First-principles data

Task: estimate the r²SCAN+U result for CuCrVO$_{5}$ (copper chromium vanadium oxide) (C2/c).
Answer: calculated band gap 1.28 eV

Task: estimate the DFT-r2SCAN result for TaFeAs (tantalum iron arsenide) (Pnma).
Answer: calculated band gap 0.00 eV

Task: estimate the DFT-HSE06 result for Ba3SiO5 (I4/mcm).
Answer: calculated band gap 5.01 eV

Task: estimate the DFT-r2SCAN result for Gd$_{4}$Au$_{5}$Sn$_{3}$ intermetallic (P$\bar{4}$3m).
Answer: calculated band gap 0.00 eV

Measurements on In2S3 (I41/amd) find a band gap of 2.1 eV.
Q: What does DFT-HSE06 give for indium sulfide (In$_{2}$S$_{3}$) (R$\bar{3}$c)?
A: The calculated band gap is 1.39 eV.

Q: What does DFT-HSE06 give for K4V2O7 (C2/m)?
A: The calculated band gap is 5.03 eV.

Q: What does DFT-HSE06 give for Bi$_{4}$TaO$_{8}$Cl (P4/mmm)?
A: The calculated band gap is 2.52 eV.

Q: What does r²SCAN+U give for CsFeO$_{2}$ (cesium iron oxide) (Pca2$_{1}$)?
A: The calculated band gap is 3.70 eV.